PtAuSn8, (010)-oriented film, film thickness ~12 Å, plane indexed on the ordered lattice, Ge replacing the outermost Sn atoms
functional: HSE
remark: doubtful: this k-mesh is coarse for a metal
work function: 4.18 eV

TaWMo in I4mm, neutral Mo on the W site (Mo_W), 27-atom host supercell
functional: DFT-LDA
density of states within about 0.4 eV of the Fermi level: 0.445 states/eV per atom

HfTiCu2Ge2 in I4mm
functional: PET-OMat-S (machine-learned potential)
shear modulus (Hill average): 68.94 GPa
Young's modulus (Hill average): 176.2 GPa
elastic constant C11: 204.1 GPa
elastic constant C12: 110.5 GPa
elastic constant C13: 80.49 GPa
elastic constant C33: 239.3 GPa

Si2CGe in R3m, (11-20) slab, slab thickness = 7.1 Å
functional: GGA-PBE
surface energy: 1.10 J/m²